Simulation summary

| compound | case | functional | remark | result |
|---|---|---|---|---|
| COH* dissociation into OH* and C* on the Ni/Si-terminated NiSi(111) surface | - | harmonic transition-state theory on RPBE//rev-vdW-DF2 | the surface itself rearranges | log10 k_b (s⁻¹ per site, unit coverages) at 300 °C -4.4 |
| cyclo[CH(SiH3)CHCHCHCH]* → cyclo[CH(SiH2)CHCHCHCH]* + H* on Si-terminated RhSi(011) (MnP type, b < a < c) | - | harmonic transition-state theory on RPBE//rev-vdW-DF2 | the barrier may be too low, as DFT didn't follow the whole path; it probably has a faster way to split | log10 k_b (s⁻¹ per site, unit coverages) at 300 °C 2.6; log10 of the probability of reaction per surface impingement from the gas at 300 °C -6.0 |
| reaction of adsorbed SiH4 with adsorbed Cl to give adsorbed SiH3 and adsorbed HCl on Rh(111) pre-covered with 4.0 Cl atoms per nm² | surface cell area 1.01 nm² | harmonic transition-state theory on r²SCAN+rVV10//rev-vdW-DF2 | the same calculation in rev-vdW-DF2 missed its lab check on clean surfaces' barriers; an adsorbed state may be short-lived; the saddle has no imaginary mode on a rigid slab; a lower path, on which other bonds change too, may exist; DFT didn't follow the whole path; the slab's lower magnetic state isn't used | log10 k_b (s⁻¹ per site, unit coverages) at 300 °C 1.5 |
| surface dissociation step CH3N(C)CH2CH2N(CH)CH3* + * → CH3N(C)CH2CH2N(C)CH3* + H* on Al/Co-terminated CoAl(110) | - | harmonic transition-state theory on rev-vdW-DF2 | this method missed its lab check on barriers; no saddle was found on the path | log10 k_b (s⁻¹ per site, unit coverages) at 300 °C 3.6 |
| reaction Pt(CH3)2(cod)* → Pt(CH3)2* + cod* on Si-terminated PtSi(011) (axes b < a < c) | cod: 1,5-cyclooctadiene | harmonic transition-state theory on r²SCAN+rVV10//rev-vdW-DF2 | the same calculation in rev-vdW-DF2 missed its lab check on barriers; a pose with a barely broken bond is lower; it probably has a faster way to split; DFT didn't follow the whole path; the saddle is mainly another motion than the bond's breaking | log10 k_b (s⁻¹ per site, unit coverages) at 300 °C -6.4 |
| reaction Ru(dmpd)2* → Ru(CH3C(CH)CHC(CH2)CH3)(dmpd)* + H* on Ru(0001) | dmpd: 2,4-dimethylpentadienyl | harmonic transition-state theory on RPBE//rev-vdW-DF2 | the barrier may be too low, as DFT didn't follow the whole path; no saddle, as the path falls straight to the products | log10 k_b (s⁻¹ per site, unit coverages) at 300 °C -7.7; log10 of the probability of reaction per surface impingement from the gas at 300 °C -16.5 |
| step in which adsorbed IrCl3 and adsorbed B react to give adsorbed IrCl2 and adsorbed BCl on Ir(111) | - | harmonic transition-state theory on RPBE//rev-vdW-DF2 | a bond is so stretched that an adsorbate may be little more than its pieces | log10 k_b (s⁻¹ per site, unit coverages) at 300 °C -5.7 |
| dissociation of adsorbed AlBrI3 into AlI3* and Br* on Al-terminated Al3Ta(110) | - | harmonic transition-state theory on RPBE//rev-vdW-DF2 | - | log10 k_b (s⁻¹ per site, unit coverages) at 300 °C 4.3 |
| reaction Mo((CH3)3CN)2(N(CH3)2)* → Mo((CH3)3CN)(N(CH3)2)* + (CH3)3CN* on Mo(321) | - | harmonic transition-state theory on r²SCAN+rVV10//rev-vdW-DF2 | the same calculation in rev-vdW-DF2 missed its lab check on barriers; a ligand is bound by another atom than usual | log10 k_b (s⁻¹ per site, unit coverages) at 300 °C -1.4 |
| Ta(CH2)* ⟶ Ta* + CH2* dissociation on the Si-terminated (10-12) facet of TaSi2 | - | harmonic transition-state theory on r²SCAN+rVV10//rev-vdW-DF2 | the same calculation in rev-vdW-DF2 missed its lab check on barriers; the surface itself rearranges; the barrier may be too low, as DFT didn't follow the whole path | log10 k_b (s⁻¹ per site, unit coverages) at 300 °C 6.1 |
| reaction Al(hfac)(CH3)2* → Al(CH3)2* + hfac* on Al-terminated θ-CuAl2(001) | hfac: hexafluoroacetylacetonate | harmonic transition-state theory on rev-vdW-DF2 | this method missed its lab check on barriers; the surface itself rearranges | log10 k_b (s⁻¹ per site, unit coverages) at 300 °C 9.0 |
| the reaction Al(CH3)2(Cp)* → Al(CH3)2* + (Cp)* on Al/Ni-terminated NiAl(110) | - | harmonic transition-state theory on rev-vdW-DF2 | this method missed its lab check on barriers; no saddle was found on the path | log10 k_b (s⁻¹ per site, unit coverages) at 300 °C 10.0; log10 of the probability of reaction per surface impingement from the gas at 300 °C 0.0 |
| the reaction Si3H8* + F* → SiH3SiH2SiH2* + HF* on Si-terminated IrSi(011) (axes b < a < c) | - | harmonic transition-state theory on RPBE//rev-vdW-DF2 | an adsorbate has partly split | log10 k_b (s⁻¹ per site, unit coverages) at 300 °C -2.7 |
| splitting of chemisorbed WBr4 into adsorbed WBr3 and a bromine adatom on Si-terminated WSi2(112) with the tetragonal structure | - | harmonic transition-state theory on RPBE//rev-vdW-DF2 | the saddle has no imaginary mode on a rigid slab; the saddle is mainly another motion than the bond's breaking; further bonds break past the saddle | log10 k_b (s⁻¹ per site, unit coverages) at 300 °C -8.7 |
| step in which adsorbed TiI4 and adsorbed SiH3 react to give adsorbed TiI3 and adsorbed SiH3I on Si-terminated C54-TiSi2(111) | - | harmonic transition-state theory on rev-vdW-DF2 | this method missed its lab check on barriers; a pose with a barely broken bond is lower | log10 k_b (s⁻¹ per site, unit coverages) at 300 °C 7.0 |
| dissociation of adsorbed SiBr4 into adsorbed SiBr3 and Br on W(110) | - | harmonic transition-state theory on optB88-vdW//rev-vdW-DF2 | the same calculation in rev-vdW-DF2 missed its lab check on barriers; it probably has a faster way to split; no saddle, as the path falls straight to the products; a reactant or product has no intact minimum; further bonds break past the saddle | log10 k_b (s⁻¹ per site, unit coverages) at 300 °C 7.8 |